compound  symmetry  functional  mean atomic volume [A^3/atom]
In3CuP2Te2  Fmm2, No. 42  r2SCAN meta-GGA  28